DFT results

[HSE06] rock salt indium arsenide, point defect Hg_In, substituted fraction x = 1/16 (remark: doubtful: this method may have relaxed the cell to another structure than the given one): substitutional energy = 0.53 eV
[LDA] chalcopyrite CdGeP2 in I-42d, Ni substituting for Ge, 1 in 8 (remark: doubtful: it includes the strain energy of another functional's geometry): substitutional energy = 1.27 eV
[rVV10] NbNiTe5 in P21/m, Zn substituting for Ni, 1 in 4: substitutional energy = 0.56 eV
[PET-OMat-S (machine-learned potential)] calcium gold zinc antimonide (Ca3Au2Zn2Sb4) in P-3m1, #164, point defect Ba_Ca (12-fold site), substituted fraction x = 1/9: substitutional energy = -0.24 eV
[PBEsol] TiAl3-type Pd3In in I4/mmm, #139, point defect Sn_Pd (site 2 of 2), substituted fraction x = 1/24 (remark: doubtful): substitutional energy = 0.11 eV
[optB88-vdW] Mg2C3 (magnesium sesquicarbide) in C2/m, #12, point defect Sb_Mg, substituted fraction x = 1/24 (remark: doubtful: it includes the strain energy of another functional's geometry): substitutional energy = 4.63 eV
[PBEsol] monoclinic Nb6C5, point defect Na_Nb (site 1 of 2), substituted fraction x = 1/18: substitutional energy = 3.99 eV
[r2SCAN] YCu2Zn3 intermetallic in P6/mmm, #191, point defect Pt_Cu, substituted fraction x = 1/12: substitutional energy = -1.41 eV
[PBEsol] PdAl intermetallic in P213, #198, point defect Li_Pd, substituted fraction x = 1/16 (remark: doubtful): substitutional energy = 1.26 eV
[r2SCAN] In2S3 (indium sulfide) in I41/amd, #141, point defect Se_S (site 1 of 3), substituted fraction x = 1/24: substitutional energy = 0.31 eV
[vdW-DF2] β-indium monoselenide, point defect Cd_Se, substituted fraction x = 1/16 (remark: doubtful): substitutional energy = 1.72 eV
[HSE06] tetragonal strontium titanate, point defect Bi_Sr, substituted fraction x = 1/8 (remark: doubtful: it includes the strain energy of another functional's geometry): substitutional energy = 6.43 eV
[PET-MAD-S 1.6 (machine-learned potential)] titanium aluminum carbide (Ti3AlC) in R-3m, #166, point defect In_Al, substituted fraction x = 1/7: substitutional energy = -0.08 eV
[MACE-MPA-0 (machine-learned potential)] Cu4Sn3Bi intermetallic in Pmm2, #25, point defect Sb_Bi, substituted fraction x = 1/4: substitutional energy = -0.28 eV
[PBEsol] In2Al5P2As5 in R3m, #160, point defect Si_As (site 1 of 5), substituted fraction x = 1/20: substitutional energy = 1.92 eV
[SG4] strontium gallium telluride (SrGa2Te4) in Cccm, #66, point defect Ag_Sr, substituted fraction x = 1/4 (remark: doubtful: it includes the strain energy of another functional's geometry): substitutional energy = 4.35 eV
[optPBE-vdW] hafnium platinum silicide (HfPtSi) in Pnma, #62, point defect Sn_Pt, substituted fraction x = 1/8 (remark: doubtful: it includes the strain energy of another functional's geometry): substitutional energy = 3.92 eV
[vdW-DF-cx] RhCu2Al3 intermetallic in P4/mmm, #123, point defect Ge_Al (next to 6 Al, 4 Cu and 4 Rh), substituted fraction x = 1/12 (remark: doubtful: it includes the strain energy of another functional's geometry): substitutional energy = 1.44 eV
[r²SCAN+rVV10] K2Cu3Ge5O14 in P-1, #2, point defect Ga_Ge (site 3 of 3), substituted fraction x = 1/5: substitutional energy = 0.37 eV
[PBEsol] Fe3O4 (iron(II,III) oxide) in Amm2, #38, point defect B_O (site 2 of 3), substituted fraction x = 1/24 (remark: doubtful: it relaxed to a cell whose proportions differ from the given one's by over 8%): substitutional energy = 4.18 eV
[HSE06] zirconium nickel germanide (Zr4Ni7Ge6) in Im-3m, #229, point defect Ga_Ge, substituted fraction x = 1/12 (remark: doubtful: it includes the strain energy of another functional's geometry): substitutional energy = 0.20 eV
[HSE06] AuAg2 intermetallic in I4/mmm, #139, point defect Pt_Ag, substituted fraction x = 1/18 (remark: doubtful): substitutional energy = -0.19 eV
[PBEsol] Y3Cu8Ga intermetallic in Cm, #8, point defect Pd_Cu (site 2 of 4), substituted fraction x = 1/24: substitutional energy = -1.14 eV
[rVV10] TiSnTaSe6 in P3m1, I substituting for Se (site 6 of 6), 1 in 24: substitutional energy = -0.36 eV
[PET-OMat-S (machine-learned potential)] L12 PtCu3, point defect Li_Cu, substituted fraction x = 1/24: substitutional energy = -0.57 eV
[PET-OMat-S+D3(BJ) (machine-learned potential)] strontium thallium oxide (SrTl2O2) in R-3m, #166, point defect Pb_Tl, substituted fraction x = 1/14: substitutional energy = 0.08 eV
[r2SCAN] Ag6GeSO8 in I41/amd, #141, point defect Te_Ag (5-fold site), substituted fraction x = 1/12: substitutional energy = 0.26 eV
[PET-OMat-S (machine-learned potential)] barium scandium oxide (BaSc2O4) in I41/amd, #141, point defect Pb_Sc, substituted fraction x = 1/8: substitutional energy = 6.44 eV
[vdW-DF] zinc blende ZnS in F-43m, #216, point defect Ir_Zn, substituted fraction x = 1/16 (remark: doubtful: it includes the strain energy of another functional's geometry): substitutional energy = 3.82 eV
[PET-OMat-S (machine-learned potential)] NbMo3S4Se4 in Pmm2, Br substituting for S (next to 3 Mo), 1 in 16 (remark: doubtful: it includes the strain energy of another functional's geometry): substitutional energy = 0.86 eV
[r²SCAN+SOC] Sc2C (discandium carbide) in P-3m1, #164, point defect Ti_Sc, substituted fraction x = 1/18 (remark: doubtful: it includes the strain energy of another functional's geometry): substitutional energy = 0.09 eV
[PBEsol] cobalt nickel silicide (CoNiSi4) in Pmmn, #59, point defect Ru_Co, substituted fraction x = 1/4: substitutional energy = 0.82 eV